Within ωB97X-D3(BJ), Cu(iPr-amd) + O → Cu(CH3CH(CH3)NC(CH2)NCH(CH3)CH3) + OH in the gas phase (iPr-amd: N,N'-diisopropylacetamidinate) is found to have a Δ‡S at 298 K and 1 bar (triplet path, vs. separated reactants) of -133.9 J/(mol K) and a zero-point component of ΔH‡ for the S = 1 pathway vs. separated reactants of -11.4 kJ mol⁻¹.
the gas-phase protolysis MoHCp2F + HF → MoCp2F2 + H2 was studied in ωB97X-D3(BJ), where its ΔS‡ (298 K, 1 bar, singlet path, vs. separated reactants) equals -127.7 J/(mol K) and its ZPE contribution to ΔH‡ relative to the separated reactants on the singlet surface equals -5.7 kJ mol⁻¹.